Computed values

Crystal  Symmetry  System  Theory  Density of states within about 0.2 eV of the Fermi energy [states/eV per atom]
Ti2NiP  P2_1/m, #11  (100) face, film thickness 9.1 Å  PBEsol  1.125